DFT results

Crystal, Case, Theory, Remark, Quadrupole coupling C_Q of ¹⁷O [MHz], Field-gradient asymmetry η
InGaZnO4 with an amorphous structure, "O atom (bonded to 1 Ga and 3 Zn; 2.73 Å from the defect) at an O vacancy holding one H (charge -1; as H on metal; the missing O was bonded to 2 In and 2 Zn; nearest metals In at 2.0 Å, Zn at 2.0 Å, In at 2.5 Å, Zn at 2.8 Å and Ga at 3.6 Å)", DFT (r2SCAN), "such values missed their lab check; a learned potential made the glass; it may ionize in a larger cell; metals trap two of the electrons, and in HSE06 such forms are almost never as stable as charge +1", 3.58, 0.85